First-principles data

Q: What does LDA give for CaAg2Ge2 (I4/mmm) (+4.5% biaxial strain in the (001) plane)?
A: The N(E) within ~0.2 eV of E$_F$ is 0.314 states/eV per atom.

Q: What does PBEsol give for Sn5Ge3Pb4 (P3m1)?
A: The formation energy is 0.20 eV atom⁻¹.

Experimentally, unstrained GaSe (hexagonal, P63/mmc) has a density of 5.03 g/cm³. Experimentally, unstrained GaSe (γ (3R), R3m) has a = 3.755, c = 23.91 Å.
Task: estimate the HSE06+D3 result for 3R-GaSe (+0.8% axial strain in the [1$\bar{1}$00] direction).
Answer: length of lattice vector a 3.780 angstrom, cell parameter along the c axis 24.45 angstrom, calculated density 4.920 g/cm³, ⟨d$_{NN}$⟩ 2.454 angstrom, minimum first-shell coordination distance d$_{min}$ of Se 2.459 angstrom and largest Se–ligand distance in the first coordination shell 2.465 angstrom

Task: estimate the r2SCAN result for tetragonal Au$_5$Ag$_4$ intermetallic (No. 139).
Answer: N(E) within ~0.2 eV of E$_F$ 0.262 states/eV per atom